Calculated properties

BiLi6KO6 (space group R-3m) | a calculation of effective masses (r²SCAN on HSE06's structure, without spin-orbit coupling) | ⟨m_h*⟩ 1.63 m₀ | electron density-of-states effective mass 0.55 m₀ | electron effective mass in the lightest direction 0.54 m₀ | heaviest principal electron mass 0.64 m₀ | energy separation to the next conduction band at the CBM 4.34 eV | DOS effective mass m_d* for holes 5.53 m₀
Mn5CaAs4 (space group C2/m) | r²SCAN, averaged at 300 K | ⟨m_h*⟩ 0.39 m₀
Nb2O3Br4 (space group C2) | r²SCAN+rVV10, averaged at 300 K | ⟨m_h*⟩ 1.95 m₀
NbNaS2 (space group P63/mmc) | r²SCAN+rVV10, averaged at 300 K | ⟨m_h*⟩ 0.65 m₀
Ag3GaTe2I2 (space group P-4m2) | r²SCAN+rVV10, averaged at 300 K | ⟨m_h*⟩ 0.84 m₀
CrYS3 (space group Pnma) | r²SCAN, averaged at 300 K | ⟨m_h*⟩ 0.55 m₀
Ga2ZnGeO6 (space group R3) | a calculation of effective masses (r²SCAN on HSE06's structure, without spin-orbit coupling) | ⟨m_h*⟩ 3.15 m₀ | electron density-of-states effective mass 0.25 m₀ | electron effective mass in the lightest direction 0.26 m₀ | heaviest principal electron mass 0.26 m₀ | energy separation to the next conduction band at the CBM 3.95 eV | DOS effective mass m_d* for holes 5.52 m₀
ScCuTl2Cl6 (space group Fm-3m) | r²SCAN, averaged at 300 K | ⟨m_h*⟩ 2.309 m₀